A Sn-on-As substitution (site 3 of 4) in GaIn2As2Sb (space group Pmm2) (1 out of 8) was studied in HSE06, where its calculated gap between filled and empty levels equals 0.000 eV.
Cr3Pt5 (space group Cmmm) was studied in PBEsol+SOC, where its magnetic moment equals 1.14 μB per atom.
Within r2SCAN+SOC, RhNbZr2 (space group P4/mmm) is found to have a volume of 18.9 Å³ per atom.
A (100)-oriented film of Al3ZnTi2 (~8 Å thick, indexed on the ordered crystal's axes, outermost Al replaced by Sn) was studied in vdW-DF-cx, where its calculated band gap equals 0.00 eV.
Within HSE06, a neutral Ni vacancy (5-fold site) in Ni5Ge3 (space group P63/mcm) (32-atom cell) is found to have a density of states within about 0.4 eV of the Fermi level of 0.274 states/eV per atom.
Within LDA, a neutral In vacancy (site 3 of 5) in Ba2In7Al (space group P-4m2) (30-atom cell, from the pure elements) (remark: doubtful: it includes the strain energy of another functional's geometry) is found to have a formation energy of 0.95 eV.
Within PBEsol, a Ga-on-Al substitution in Al2LaBaGe2 (space group P-3m1) (1 out of 8) is found to have a substitution energy of -0.20 eV.
The (010) surface of BaSbAs (space group P21/m) (4.3 Å film) was studied in PBEsol, where its density of states within about 0.2 eV of the Fermi level equals 1.097 states/eV per atom.
Within AM05, a neutral Ti-on-Zr antisite (site 1 of 2) in Ti3Zr4N7 (space group P-1) (calculated in a cell of 28 atoms) is found to have a density of states within about 0.4 eV of the Fermi level of 0.403 states/eV per atom.
Within HSE12s, a (11-20) slab of SrGeTeO6 (space group P312) (film thickness 5.1 Å) is found to have an electron affinity of 3.17 eV.
Within SOGGA, a Ru-on-Ti substitution in ordered TiCl1.5I1.5 (space group Amm2) (1 out of 8) (remark: doubtful: the moment doesn't fit the electron count, so bands are partly filled on this k-mesh) is found to have a calculated gap between filled and empty levels of 0.000 eV.
Within PBEsol, neutral interstitial As in Sc3CAs (space group Cmcm) (supercell size: 30 atoms, reference: pure elements) is found to have a formation energy of 1.32 eV.
A neutral Ga-on-Sb antisite (site 1 of 5) in Al3Ga3AsSb5 (space group P3m1) (supercell size: 36 atoms, reference: pure elements) was studied in PBEsol, where its formation energy equals 1.37 eV.
Within GFN1-xTB (tight binding), a neutral Ge-on-C antisite (next to 1 C) in GeSi8C3 (space group Pmm2) (calculated in a cell of 24 atoms) is found to have a density of states within about 0.4 eV of the Fermi level of 0.172 states/eV per atom.
HoFe3B2 (space group P6/mmm) was studied in mBEEF, where its magnetic moment equals 1.40 μB per atom.
Within r2SCAN+rVV10, a (10-10) slab of InRuLa3 (space group P63/mmc) (film thickness 13.0 Å) is found to have a work function of 3.02 eV.